DFT results

| compound | space group | system | functional | remark | result |
|---|---|---|---|---|---|
| LiScTe₂ | P3̄m1, no. 164 | - | r2SCAN+rVV10 | - | density 4.99 g/cm³; energy above competing phases -52 meV/atom; cohesive energy 4.11 eV/atom |
| Mg4Co5Ru3 | P-6m2 | - | r²SCAN | - | largest atomic moment 1.87 μB; magnetisation 0.58 T; size of the spin polarisation at Fermi level 43 %; lead of parallel spins over the best other order 8 meV per magnetic atom |
| InVMoF₆ | Ima2, no. 46 | (1 1 0) surface | r²SCAN | - | surface energy 0.6 J/m2 |
| PdIn₂Se₄ | I4/mmm, no. 139 | - | r2SCAN+rVV10 | - | density 6.58 g/cm³; energy above competing phases 156 meV/atom; cohesive energy 3.37 eV/atom; states at Fermi level 0.26 per eV per atom |
| Mn2NF | Cmcm | - | r²SCAN | - | calculated band gap 0.0 eV |
| CaCu₆MnTc₈O₂₄ | R3, no. 146 | - | r2SCAN+U+rVV10 | the magnetic order is undecided | net moment 0.0 μB/atom |
| Cr₇Ge | C2/m, no. 12 | - | r²SCAN | - | density 6.67 g/cm³; energy above competing phases 66 meV/atom; cohesive energy 3.47 eV/atom; states at Fermi level 0.08 per eV per atom |
| CsAgI₂ | C2/c, no. 15 | - | the RPA on the volume (on r2SCAN's orbitals) | - | volume by the RPA 42.27 Å³ per atom |
| CuMg2GaS4 | I-4 | - | r²SCAN | - | energy of formation -1.2 eV/atom |
| Fe6UO12 | R-3 | - | HSE | - | calculated band gap 3.2 eV |
| CaMgSi | F-43m | - | r²SCAN | - | bulk modulus 46 GPa |
| Cs₂ZnSn | P3₁21, no. 152 | - | r²SCAN | - | net moment 0.0 μB/atom |